Calculated properties

Task: estimate the DFT (PBEsol) result for Au2PdSn (P-6m2).
Answer: E_form 0.00 eV atom⁻¹

Q: What does r2SCAN+SOC give for trigonal TiWC (P3m1)?
A: The E_form is -0.55 eV atom⁻¹.

Task: estimate the DFT (PBE) result for W2IrCu (Pmm2).
Answer: E_form 0.02 eV atom⁻¹

Task: estimate the DFT-LDA result for chalcopyrite Ga₂PAs.
Answer: E_form -0.36 eV atom⁻¹

Q: What does DFT (PBE) give for trigonal TiMoN (P3m1)?
A: The E_form is -0.83 eV atom⁻¹.

Q: What does PET-OMat-S (machine-learned potential) give for Ru2Al3 (I4/mmm)?
A: The E_form is -0.68 eV atom⁻¹.

Q: What does RPBE give for rhombohedral Ni₃Hf₂S₂ (R3̄m) (remark: doubtful: it includes the strain energy of another functional's geometry)?
A: The E_form is -0.41 eV atom⁻¹.

Task: estimate the DFT (PBE) result for AlB2-type lutetium diboride (P6/mmm).
Answer: E_form -0.68 eV atom⁻¹

Task: estimate the vdW-DF-cx result for tetragonal CuIr (P4/mmm).
Answer: E_form 0.28 eV atom⁻¹

Q: What does BLYP give for orthorhombic ZrTiN (Pmn2₁)?
A: The E_form is -1.33 eV atom⁻¹.

Q: What does DFT (PBEsol) give for MgZn3Se4 (P-43m)?
A: The E_form is -0.79 eV atom⁻¹.

Q: What does optB86b-vdW give for trigonal RuIrPtCu (P3m1)?
A: The E_form is 0.06 eV atom⁻¹.